Calculated properties

DFT-LDA run on sphalerite-type cadmium(II) telluride finished: B_0 = 48 GPa; vs experiment: bulk modulus 42.1 GPa
MACE-MPA-0 (machine-learned potential) run on ZnCoMnMo (F-43m, No. 216) finished: B_0 = 177 GPa